Calculated properties

parallel-stacked bilayer BN sliding from the Ab Bc to the Ab Ca configuration, +4% equibiaxial strain, bottom-up stacking notation, uppercase anions; optB86b-vdW (remark: not checked against measurements); in-plane lattice parameter a constrained to the monolayer value with the stated strain applied: 2.611 angstrom; Δ(V_vac,top − V_vac,bottom): -341.7 mV; switchable 2D polarization (half the absolute change in out-of-plane dipole moment per unit area): 1.513 pC/m; C11 (2D, monolayer): 220.9 N/m; C12 (2D, monolayer): 25.2 N/m
AbA/BcB/AbA/BaB-stacked 4L MoS2, stacking sequence read from the bottom up, capital letters denote anions; rev-vdW-DF2 (remark: not checked against measurements); lattice const. (fixed to the 1L value): 3.163 angstrom; Eb per interface: 22.69 meV/Å^2; electrostatic potential offset between vacuum plateaus (top minus bottom): 0.0 mV; out-of-plane 2D polarization (positive upward): 0.000 pC/m